compound  symmetry  method  theoretical band gap with spin-orbit coupling [eV]
yttrium gallium telluride Y10Ga3Te3  P-62m, #189  r2SCAN  0.00
intermetallic CuSnBi  F-43m, #216  HSE06  0.00
intermetallic Hf2Zr3Co2  C2/m, #12  r2SCAN  0.00
lanthanum tin phosphide La10Sn3P3  P-62m, #189  r2SCAN  0.00
palladium tin arsenide PdSnAs2  C2/m, #12  HSE06  0.00
intermetallic CePdPb  P-62m, #189  r2SCAN  0.00
intermetallic Zr8VSn2  Immm, #71  r2SCAN  0.00
Sc4Bi2AsTe  P2/m  r2SCAN+rVV10  0.00